DFT results

Task: estimate the DFT (r2SCAN) result for the fcc Cu Σ13 (510)[001] symmetric tilt grain boundary containing Cl (Cu-site substitution, d = 1.5 Å from the GB plane, GB area per solute 0.98 nm²) (remark: this method missed its lab check; the solute relaxes over 1 Å off that site).
Answer: energy of the segregated solute minus that of the solute on a substitutional site in bulk Cu -1.09 eV